Simulation summary

We ran r2SCAN on Ta3Cr8Al in P3m1 and found that its incompressibility is 244 GPa.
When Heusler Ru2TaGa is calculated with r2SCAN, the incompressibility is 263 GPa.